First-principles data

We ran r2SCAN + spin-orbit coupling on Tl3SBr in C2/m and found that its valence-band spin splitting is 0.00 meV, its coefficient α of the SOC-induced valence-band spin splitting is 0.00 eV Å, its spin splitting ΔCB is 0.00 meV and its conduction band spin splitting parameter αc is 0.00 eV Å.
We ran r2SCAN + spin-orbit coupling on NaIn2I3 in Immm and found that its valence-band spin splitting is 0.00 meV, its coefficient α of the SOC-induced valence-band spin splitting is 0.00 eV Å, its spin splitting ΔCB is 0.00 meV and its conduction band spin splitting parameter αc is 0.00 eV Å.
We ran r2SCAN + spin-orbit coupling on C16H2Br2F10N4 in P-1 and found that its valence-band spin splitting is 0.00 meV, its coefficient α of the SOC-induced valence-band spin splitting is 0.00 eV Å, its spin splitting ΔCB is 0.00 meV and its conduction band spin splitting parameter αc is 0.00 eV Å.
We ran r2SCAN + spin-orbit coupling on Fr3GeS3 in C2/m and found that its valence-band spin splitting is 0.00 meV, its coefficient α of the SOC-induced valence-band spin splitting is 0.00 eV Å, its spin splitting ΔCB is 0.00 meV and its conduction band spin splitting parameter αc is 0.00 eV Å.